| crystal | space group | functional | V/N [A^3/atom] |
|---|---|---|---|
| Zr₂Ti₃MoC₆ | P4/mmm | GGA-PBEsol | 11 |
| TiZn2Ge | P4/mmm | HSE | 15 |